{"formula": "WV", "sg": "Pm-3m", "xc": "RPA@PBEsol", "remark": "doubtful: it includes the strain energy of another functional's geometry", "heat of formation [eV per atom]": -0.04}
{"formula": "CaAgBi", "sg": "F4̄3m", "xc": "vdW-DF-cx", "heat of formation [eV per atom]": -0.54}
{"formula": "Au₂N₂C₂SO", "sg": "Pm", "xc": "rVV10", "heat of formation [eV per atom]": 0.05}
{"formula": "Al3N2As", "sg": "Cm", "xc": "HSE06", "remark": "doubtful: it includes the strain energy of another functional's geometry", "heat of formation [eV per atom]": -0.74}
{"formula": "ordered Mg₀.₅Cd₀.₅S", "sg": "P1", "xc": "WC", "heat of formation [eV per atom]": -1.00}
{"formula": "KIrSe2", "sg": "R3m", "xc": "PBEsol", "heat of formation [eV per atom]": -0.63}
{"formula": "BaIrGe", "sg": "P4/nmm", "xc": "r2SCAN", "heat of formation [eV per atom]": -0.67}
{"formula": "Ba₂Sb₂O₅", "sg": "P2₁/c", "xc": "LAK", "remark": "doubtful: it includes the strain energy of another functional's geometry", "heat of formation [eV per atom]": -2.32}
{"formula": "Cs₃RbNa₂As₂", "sg": "P3m1", "xc": "PET-OMAD-S (machine-learned potential)", "heat of formation [eV per atom]": -0.35}
{"formula": "ordered In₁.₅Ga₀.₅Te₃", "sg": "R3", "xc": "r2SCAN", "heat of formation [eV per atom]": -0.29}
{"formula": "NbMo4Si", "sg": "Amm2", "xc": "HSE06", "heat of formation [eV per atom]": -0.11}
{"formula": "BAl₃P₂Sb₂", "sg": "Cm", "xc": "r²SCAN+SOC", "remark": "doubtful: it includes the strain energy of another functional's geometry", "heat of formation [eV per atom]": -0.16}
{"formula": "ZrNbMo", "sg": "Imma", "xc": "SevenNet-0 (machine-learned potential)", "heat of formation [eV per atom]": -0.08}
{"formula": "Ba₂AuSb", "sg": "P4/mmm", "xc": "HSE06", "remark": "doubtful: it includes the strain energy of another functional's geometry", "heat of formation [eV per atom]": -0.92}
{"formula": "NiGeN₂", "sg": "P6₃/mmc", "xc": "r2SCAN", "heat of formation [eV per atom]": 0.48}
{"formula": "Ag2Cu2TiSe4", "sg": "I-42m", "xc": "r²SCAN+SOC", "heat of formation [eV per atom]": -0.57}
{"formula": "In3GaSbAs3", "sg": "R3m", "xc": "MS1", "heat of formation [eV per atom]": -0.23}
{"formula": "ZrPtIn5", "sg": "P4/mmm", "xc": "r2SCAN", "heat of formation [eV per atom]": -0.37}
{"formula": "Y₂SiSe", "sg": "P4/mmm", "xc": "LDA", "heat of formation [eV per atom]": -1.41}
{"formula": "PbGe₃Si", "sg": "Imm2", "xc": "HSE06", "heat of formation [eV per atom]": 0.19}
{"formula": "Ti₃In", "sg": "Pmmn", "xc": "r2SCAN", "heat of formation [eV per atom]": -0.19}
{"formula": "ZrV₅O₃", "sg": "P31m", "xc": "RPA@r²SCAN", "heat of formation [eV per atom]": -1.35}
{"formula": "Pd₅Si", "sg": "R32", "xc": "HSE06", "heat of formation [eV per atom]": -0.36}
{"formula": "Li₂Ta₂SeS₃", "sg": "P3m1", "xc": "PBEsol", "heat of formation [eV per atom]": -1.29}
{"formula": "Hg₂Mg₄SeTe₅", "sg": "P3m1", "xc": "SOGGA", "heat of formation [eV per atom]": -0.54}
{"formula": "Ni₅Ge", "sg": "C2/m", "xc": "HSE06", "remark": "doubtful", "heat of formation [eV per atom]": -0.20}
{"formula": "LaNi₅Al₂", "sg": "I4/mmm", "xc": "LDA", "remark": "doubtful: it includes the strain energy of another functional's geometry", "heat of formation [eV per atom]": -0.40}
{"formula": "Sc₂InGaN₄", "sg": "C2/m", "xc": "PET-OMat-S (machine-learned potential)", "heat of formation [eV per atom]": -0.87}
{"formula": "Ca₆MgCd₃In₂", "sg": "I4mm", "xc": "PBEsol", "heat of formation [eV per atom]": -0.37}
{"formula": "Sc₂Al₃AgSe₈", "sg": "Imm2", "xc": "r²SCAN+D3(BJ)-ATM", "heat of formation [eV per atom]": -1.21}
{"formula": "AuAgIn", "sg": "P4/nmm", "xc": "optB88-vdW", "remark": "doubtful: it includes the strain energy of another functional's geometry", "heat of formation [eV per atom]": -0.07}
{"formula": "NbFe₄", "sg": "I4/mmm", "xc": "rVV10", "remark": "doubtful: it includes the strain energy of another functional's geometry", "heat of formation [eV per atom]": 0.00}